DFT results

According to DFT-r2SCAN, ZrMo3 [P4/mmm] has a Zr 4d projected DOS at the Fermi level (states/eV per Zr atom) of 0.47 and a Mo 4d projected DOS at the Fermi level (states/eV per Mo atom) of 0.64. According to DFT-r2SCAN, orthorhombic Y6GaAl2 [Immm] has an Y 4d projected DOS at the Fermi level (states/eV per Y atom) of 0.58, a Ga 4s projected DOS at the Fermi level (states/eV per Ga atom) of 0.016, a Ga 4p projected DOS at the Fermi level (states/eV per Ga atom) of 0.12 and an Al 3p projected DOS at the Fermi level (states/eV per Al atom) of 0.34.